DFT results

[DFT-LDA] perovskite compound CdSnO₃, Pnma (No. 62), zero-stress lattice, pseudocubic setting a ≤ b ≤ c, mechanically clamped single domain at 0 K (remark: not checked against measurements): permittivity between fields of ±1 MV/cm (along c) = 93.4, polarization induced by 1 MV/cm (along c) = 8.18 μC/cm², energy density stored at 1 MV/cm (along c) = 3.61 J/cm³
[r²SCAN+rVV10 with PBEsol's Born charges and ε∞] anatase polymorph of TiO₂ with 1 O-site vacancy and substitution of 1 Ti by Ba per 8 formula units, most stable configuration found, fully relaxed cell, monoclinic Cm, parent anatase axes with a ≤ b, monodomain, constant strain, T = 0 K (remark: this method missed its lab check; the anatase cell is probably only metastable; the anatase cell is partly reconstructed; functionals give different space groups; the cell is polar, so this may be a frozen ferroelectric's response): permittivity between fields of ±1 MV/cm (along a) = 77.8, polarization induced by 1 MV/cm (along a) = 6.80 μC/cm², energy density stored at 1 MV/cm (along a) = 2.38 J/cm³